First-principles data

compound, symmetry, functional, states at the Fermi level [per eV per atom]
CrGeOS, R3m, r2SCAN+rVV10, 0.30